{"compound": "unsupported 6-cation-layer slab model of the (111) surface of cubic fluorite CeO2 (Fm-3m)", "system": "1×2 cell, bare, 1 Zr_Ce per 102 Å² cell, dopants in the middle layers", "method": "r²SCAN+rVV10", "remark": "not checked against measurements", "mean change on doping in the bond vectors of cation layer 1 (counted from the surface, mean of both faces) [Å]": 0.01, "mean change on doping in the bond vectors of cation layer 2 (counted from the surface, mean of both faces) [Å]": 0.01, "mean change on doping in the bond vectors of cation layer 3 (counted from the surface, mean of both faces) [Å]": 0.03}
{"compound": "M-phase (P21/c) HfO2 (-111) film with 6 layers of metal ions and vacuum on both sides", "system": "bare, doped with 1 Y for Hf and 1 interstitial H per 44 Å² cell, dopants in the middle layers", "method": "r²SCAN+rVV10", "remark": "not checked against measurements", "mean change on doping in the bond vectors of cation layer 1 (counted from the surface, mean of both faces) [Å]": 0.01, "mean change on doping in the bond vectors of cation layer 2 (counted from the surface, mean of both faces) [Å]": 0.04, "mean change on doping in the bond vectors of cation layer 3 (counted from the surface, mean of both faces) [Å]": 0.09}
{"compound": "6-cation-layer rutile (P42/mnm) TiO2(110) slab in vacuum", "system": "2×1 cell, bare, 2 Sc and 1 V_O per 38 Å² cell with Sc substituted for Ti, dopants in the outermost cation layer", "method": "r²SCAN+rVV10", "remark": "not checked against measurements", "mean change on doping in the bond vectors of cation layer 1 (counted from the face near the dopants) [Å]": 0.43, "mean change on doping in the bond vectors of cation layer 2 (counted from the face near the dopants) [Å]": 0.10, "mean change on doping in the bond vectors of cation layer 3 (counted from the face near the dopants) [Å]": 0.06, "mean change on doping in the bond vectors of cation layer 4 (counted from the face near the dopants) [Å]": 0.03, "mean change on doping in the bond vectors of cation layer 5 (counted from the face near the dopants) [Å]": 0.02, "mean change on doping in the bond vectors of cation layer 6 (counted from the face near the dopants) [Å]": 0.01}
{"compound": "isolated slab with 6 metal-atom layers built from bulk ferroelectric Pca21 Hf0.5Zr0.5O2 in the (100) orientation", "system": "polar axis c, Hf and Zr in alternate planes, 1×2 cell, bare, doped with 1 La for Hf and 1 interstitial H per 51 Å² cell, dopants in the middle layers", "method": "r²SCAN+rVV10", "remark": "not checked against measurements", "mean change on doping in the bond vectors of cation layer 1 (counted from the face with the higher vacuum level before doping) [Å]": 0.20, "mean change on doping in the bond vectors of cation layer 2 (counted from the face with the higher vacuum level before doping) [Å]": 0.28, "mean change on doping in the bond vectors of cation layer 3 (counted from the face with the higher vacuum level before doping) [Å]": 0.26, "mean change on doping in the bond vectors of cation layer 4 (counted from the face with the higher vacuum level before doping) [Å]": 0.11, "mean change on doping in the bond vectors of cation layer 5 (counted from the face with the higher vacuum level before doping) [Å]": 0.04, "mean change on doping in the bond vectors of cation layer 6 (counted from the face with the higher vacuum level before doping) [Å]": 0.02}
{"compound": "M-phase (P21/c) HfO2 (111) film with 6 layers of metal ions and vacuum on both sides", "system": "bare, 1 Ti substituting Hf per 49 Å² of cell area, dopants placed mid-slab", "method": "r²SCAN+rVV10", "remark": "not checked against measurements", "mean change on doping in the bond vectors of cation layer 1 (counted from the surface, mean of both faces) [Å]": 0.01, "mean change on doping in the bond vectors of cation layer 2 (counted from the surface, mean of both faces) [Å]": 0.03, "mean change on doping in the bond vectors of cation layer 3 (counted from the surface, mean of both faces) [Å]": 0.05}
{"compound": "isolated slab with 6 metal-atom layers built from bulk ferroelectric Pca21 HfO2 in the (100) orientation", "system": "P ∥ c, bare 1×2 surface cell (51 Å²), 1 Ce_Hf in the middle of the film", "method": "r²SCAN+rVV10", "remark": "not checked against measurements", "mean change on doping in the bond vectors of cation layer 1 (counted from the surface, mean of both faces) [Å]": 0.01, "mean change on doping in the bond vectors of cation layer 2 (counted from the surface, mean of both faces) [Å]": 0.05, "mean change on doping in the bond vectors of cation layer 3 (counted from the surface, mean of both faces) [Å]": 0.08}
{"compound": "isolated slab with 6 metal-atom layers built from bulk ferroelectric Pca21 HfO2 in the (100) orientation", "system": "polar axis along c, 1×2 cell, no passivation, 1 Hf replaced by Nb and 1 O replaced by N per 51 Å² cell, dopants in the second cation layer from the surface", "method": "r²SCAN+rVV10", "remark": "not checked against measurements; the doped film is only metastable", "mean change on doping in the bond vectors of cation layer 1 (counted from the face near the dopants) [Å]": 0.08, "mean change on doping in the bond vectors of cation layer 2 (counted from the face near the dopants) [Å]": 0.11, "mean change on doping in the bond vectors of cation layer 3 (counted from the face near the dopants) [Å]": 0.04, "mean change on doping in the bond vectors of cation layer 4 (counted from the face near the dopants) [Å]": 0.01, "mean change on doping in the bond vectors of cation layer 5 (counted from the face near the dopants) [Å]": 0.01, "mean change on doping in the bond vectors of cation layer 6 (counted from the face near the dopants) [Å]": 0.00}
{"compound": "6-cation-layer rutile (P42/mnm) GeO2(110) slab in vacuum", "system": "2×1 cell, bare, 2 Sc and 1 V_O per 36 Å² cell with Sc substituted for Ge, dopants in the outermost cation layer", "method": "r²SCAN+rVV10", "remark": "not checked against measurements", "mean change on doping in the bond vectors of cation layer 1 (counted from the face near the dopants) [Å]": 1.10, "mean change on doping in the bond vectors of cation layer 2 (counted from the face near the dopants) [Å]": 0.19, "mean change on doping in the bond vectors of cation layer 3 (counted from the face near the dopants) [Å]": 0.04, "mean change on doping in the bond vectors of cation layer 4 (counted from the face near the dopants) [Å]": 0.01, "mean change on doping in the bond vectors of cation layer 5 (counted from the face near the dopants) [Å]": 0.01, "mean change on doping in the bond vectors of cation layer 6 (counted from the face near the dopants) [Å]": 0.01}
{"compound": "isolated slab with 6 metal-atom layers built from bulk ferroelectric Pca21 HfO2 in the (001) orientation", "system": "P ∥ c, 1×2 supercell of area 52 Å², 2 OH⁻/H⁺ adsorbate pairs on the +/− polar faces, 1 Ba on Hf sites plus 1 V_O, dopants in the first cation layer at the − face", "method": "r²SCAN+rVV10", "remark": "not checked against measurements", "mean change on doping in the bond vectors of cation layer 1 (counted from the polarization's positive face) [Å]": 0.00, "mean change on doping in the bond vectors of cation layer 2 (counted from the polarization's positive face) [Å]": 0.01, "mean change on doping in the bond vectors of cation layer 3 (counted from the polarization's positive face) [Å]": 0.02, "mean change on doping in the bond vectors of cation layer 4 (counted from the polarization's positive face) [Å]": 0.06, "mean change on doping in the bond vectors of cation layer 5 (counted from the polarization's positive face) [Å]": 0.31, "mean change on doping in the bond vectors of cation layer 6 (counted from the polarization's positive face) [Å]": 0.66}
{"compound": "unsupported 6-cation-layer slab model of the (111) surface of cubic fluorite CeO2 (Fm-3m)", "system": "1×2, no adsorbates, 2 La_Ce + 1 V_O / 102 Å², dopants mid-film", "method": "r²SCAN+rVV10", "remark": "not checked against measurements", "mean change on doping in the bond vectors of cation layer 1 (counted from the surface, mean of both faces) [Å]": 0.01, "mean change on doping in the bond vectors of cation layer 2 (counted from the surface, mean of both faces) [Å]": 0.04, "mean change on doping in the bond vectors of cation layer 3 (counted from the surface, mean of both faces) [Å]": 0.18}
{"compound": "a free-standing (101) film of 6 cation layers cut from tetragonal (P42/nmc) HfO2", "system": "indexed on a 3.6 × 3.6 × 5.2 Å cell, bare, doped with 1 Ca for Hf and 1 O vacancy per 45 Å² cell, dopants in the outermost cation layer", "method": "r²SCAN+rVV10", "remark": "not checked against measurements; includes the doped film's leaving its phase", "mean change on doping in the bond vectors of cation layer 1 (counted from the face near the dopants) [Å]": 0.49, "mean change on doping in the bond vectors of cation layer 2 (counted from the face near the dopants) [Å]": 0.48, "mean change on doping in the bond vectors of cation layer 3 (counted from the face near the dopants) [Å]": 0.49, "mean change on doping in the bond vectors of cation layer 4 (counted from the face near the dopants) [Å]": 0.49, "mean change on doping in the bond vectors of cation layer 5 (counted from the face near the dopants) [Å]": 0.50, "mean change on doping in the bond vectors of cation layer 6 (counted from the face near the dopants) [Å]": 0.48}
{"compound": "isolated slab with 6 metal-atom layers built from bulk ferroelectric Pca21 Hf0.5Zr0.5O2 in the (100) orientation", "system": "P ∥ c, alternating Hf/Zr planes, 1×2 supercell, unpassivated, 2 Y_Hf + 1 V_O per 51 Å² cell, dopants in the topmost cation layer of the face with the lower pre-doping vacuum level", "method": "r²SCAN+rVV10", "remark": "not checked against measurements; the doped film is only metastable", "mean change on doping in the bond vectors of cation layer 1 (counted from the face with the higher vacuum level before doping) [Å]": 0.01, "mean change on doping in the bond vectors of cation layer 2 (counted from the face with the higher vacuum level before doping) [Å]": 0.02, "mean change on doping in the bond vectors of cation layer 3 (counted from the face with the higher vacuum level before doping) [Å]": 0.04, "mean change on doping in the bond vectors of cation layer 4 (counted from the face with the higher vacuum level before doping) [Å]": 0.14, "mean change on doping in the bond vectors of cation layer 5 (counted from the face with the higher vacuum level before doping) [Å]": 0.40, "mean change on doping in the bond vectors of cation layer 6 (counted from the face with the higher vacuum level before doping) [Å]": 0.80}
{"compound": "M-phase (P21/c) HfO2 (001) film with 6 layers of metal ions and vacuum on both sides", "system": "2×1 lateral cell (53 Å²), no adsorbates, 1 substitutional Zr at Hf sites, dopants in cation layer 1 from the surface", "method": "r²SCAN+rVV10", "remark": "not checked against measurements", "mean change on doping in the bond vectors of cation layer 1 (counted from the face near the dopants) [Å]": 0.02, "mean change on doping in the bond vectors of cation layer 2 (counted from the face near the dopants) [Å]": 0.01, "mean change on doping in the bond vectors of cation layer 3 (counted from the face near the dopants) [Å]": 0.00, "mean change on doping in the bond vectors of cation layer 4 (counted from the face near the dopants) [Å]": 0.00, "mean change on doping in the bond vectors of cation layer 5 (counted from the face near the dopants) [Å]": 0.00, "mean change on doping in the bond vectors of cation layer 6 (counted from the face near the dopants) [Å]": 0.00}
{"compound": "isolated slab with 6 metal-atom layers built from bulk ferroelectric Pca21 ZrO2 in the (100) orientation", "system": "c as the polar axis, adsorbate-free 1×2 supercell of area 51 Å² containing 1 Sr_Zr and 1 V_O, dopants in the first cation layer from the surface", "method": "r²SCAN+rVV10", "remark": "not checked against measurements", "mean change on doping in the bond vectors of cation layer 1 (counted from the face near the dopants) [Å]": 0.77, "mean change on doping in the bond vectors of cation layer 2 (counted from the face near the dopants) [Å]": 0.47, "mean change on doping in the bond vectors of cation layer 3 (counted from the face near the dopants) [Å]": 0.21, "mean change on doping in the bond vectors of cation layer 4 (counted from the face near the dopants) [Å]": 0.08, "mean change on doping in the bond vectors of cation layer 5 (counted from the face near the dopants) [Å]": 0.06, "mean change on doping in the bond vectors of cation layer 6 (counted from the face near the dopants) [Å]": 0.04}
{"compound": "a free-standing (-111) film of 6 cation layers cut from monoclinic (P21/c) HfO2", "system": "bare, doped with 2 Al for Hf and 1 O vacancy per 44 Å² cell, dopants in the middle layers", "method": "r²SCAN+rVV10", "remark": "not checked against measurements", "mean change on doping in the bond vectors of cation layer 1 (counted from the surface, mean of both faces) [Å]": 0.08, "mean change on doping in the bond vectors of cation layer 2 (counted from the surface, mean of both faces) [Å]": 0.14, "mean change on doping in the bond vectors of cation layer 3 (counted from the surface, mean of both faces) [Å]": 0.36}
{"compound": "6-cation-layer rutile (P42/mnm) TiO2(110) slab in vacuum", "system": "2×1 cell, bare, 2 Nd and 1 V_O per 38 Å² cell with Nd substituted for Ti, dopants in the outermost cation layer", "method": "r²SCAN+rVV10", "remark": "not checked against measurements", "mean change on doping in the bond vectors of cation layer 1 (counted from the face near the dopants) [Å]": 1.30, "mean change on doping in the bond vectors of cation layer 2 (counted from the face near the dopants) [Å]": 0.28, "mean change on doping in the bond vectors of cation layer 3 (counted from the face near the dopants) [Å]": 0.07, "mean change on doping in the bond vectors of cation layer 4 (counted from the face near the dopants) [Å]": 0.03, "mean change on doping in the bond vectors of cation layer 5 (counted from the face near the dopants) [Å]": 0.01, "mean change on doping in the bond vectors of cation layer 6 (counted from the face near the dopants) [Å]": 0.01}
{"compound": "M-phase (P21/c) Hf0.5Zr0.5O2 (-111) film with 6 layers of metal ions and vacuum on both sides", "system": "Hf and Zr in alternate planes, bare, doped with 1 Ce for Hf per 44 Å² cell, dopants in the second cation layer", "method": "r²SCAN+rVV10", "remark": "not checked against measurements", "mean change on doping in the bond vectors of cation layer 1 (counted from the face near the dopants) [Å]": 0.05, "mean change on doping in the bond vectors of cation layer 2 (counted from the face near the dopants) [Å]": 0.11, "mean change on doping in the bond vectors of cation layer 3 (counted from the face near the dopants) [Å]": 0.03, "mean change on doping in the bond vectors of cation layer 4 (counted from the face near the dopants) [Å]": 0.01, "mean change on doping in the bond vectors of cation layer 5 (counted from the face near the dopants) [Å]": 0.00, "mean change on doping in the bond vectors of cation layer 6 (counted from the face near the dopants) [Å]": 0.00}
{"compound": "M-phase (P21/c) Hf0.5Zr0.5O2 (001) film with 6 layers of metal ions and vacuum on both sides", "system": "Hf and Zr alternating by plane, 2×1 in-plane cell, bare surfaces, substitutional Ga on Hf (2) and O vacancies (1) per 53 Å² cell, dopants in the subsurface cation layer at the face with the lower undoped vacuum level", "method": "r²SCAN+rVV10", "remark": "not checked against measurements; includes a lasting rearrangement of the host", "mean change on doping in the bond vectors of cation layer 1 (counted from the face with the higher vacuum level before doping) [Å]": 0.03, "mean change on doping in the bond vectors of cation layer 2 (counted from the face with the higher vacuum level before doping) [Å]": 0.03, "mean change on doping in the bond vectors of cation layer 3 (counted from the face with the higher vacuum level before doping) [Å]": 0.06, "mean change on doping in the bond vectors of cation layer 4 (counted from the face with the higher vacuum level before doping) [Å]": 0.11, "mean change on doping in the bond vectors of cation layer 5 (counted from the face with the higher vacuum level before doping) [Å]": 0.54, "mean change on doping in the bond vectors of cation layer 6 (counted from the face with the higher vacuum level before doping) [Å]": 0.60}
{"compound": "M-phase (P21/c) ZrO2 (111) film with 6 layers of metal ions and vacuum on both sides", "system": "bare film, 1 Zr replaced by La with 1 H at interstitial sites per 49 Å², dopants one cation layer below the surface", "method": "r²SCAN+rVV10", "remark": "not checked against measurements", "mean change on doping in the bond vectors of cation layer 1 (counted from the face near the dopants) [Å]": 0.39, "mean change on doping in the bond vectors of cation layer 2 (counted from the face near the dopants) [Å]": 0.33, "mean change on doping in the bond vectors of cation layer 3 (counted from the face near the dopants) [Å]": 0.08, "mean change on doping in the bond vectors of cation layer 4 (counted from the face near the dopants) [Å]": 0.02, "mean change on doping in the bond vectors of cation layer 5 (counted from the face near the dopants) [Å]": 0.01, "mean change on doping in the bond vectors of cation layer 6 (counted from the face near the dopants) [Å]": 0.00}